Crystal  Space group  System  experimental value  Method  Remark  Result
BiSbSiO6  P312, No. 149  -  -  r²SCAN  -  bulk modulus 170 GPa
MgTi6Ru7  R-3, No. 148  -  -  r²SCAN  -  shear modulus 107 GPa; Young's modulus 275 GPa
Tl4Sr8InNb10ReO40  P4/m  -  -  r²SCAN  -  volume 14.7 Å³ per atom
Sr4Sm4Ga3AlO16(01-1) surface  P1, No. 1  -  -  band alignment in G0W0 (on r2SCAN's bands)  about 0.7 eV less on a face of like energy; 4f levels left out  barrier for electrons from CdTe by G0W0 at the most stable face 3.51 eV
Rb2MgZn2Si2H10(31-1) surface  C2/c, No. 15  -  -  r²SCAN  -  surface energy 0.29 J/m²
LiTm2PS2(0001) surface  P-3m1, No. 164  against: TiO2  -  band alignment in G0W0 (on r2SCAN's bands)  4f levels left out  barrier for holes from rutile TiO2 by G0W0 -3.52 eV; limiting barrier from rutile TiO2 by G0W0 -3.52 eV
TaReSi4  P6422, No. 181  -  -  r²SCAN  -  formation energy -0.34 eV per atom
spinel Sn3N4  Fd-3m  -  shear modulus = 64 GPa (γ, spinel, nanoindentation)  r²SCAN  -  shear modulus 107 GPa; Young's modulus 270 GPa
Ru7RhPt2(0001) surface  R3m, No. 160  -  -  r²SCAN  on the first side of (0001), next to Pt  barrier to splitting gaseous H2 in r2SCAN 0.11 eV; transition-state energy for splitting H2 in r2SCAN 0.11 eV; energy of H2's fragments side by side in r2SCAN -0.42 eV
BaAgCuSiSe4(001) surface  I-4, No. 82  -  -  r²SCAN  -  surface energy 0.31 J/m²
OsSbO4  C2/c, No. 15  -  -  HSE06  -  theoretical band gap 1.02 eV
LuF3  P-3c1  (0001) surface  -  r²SCAN  -  surface energy 0.61 J/m²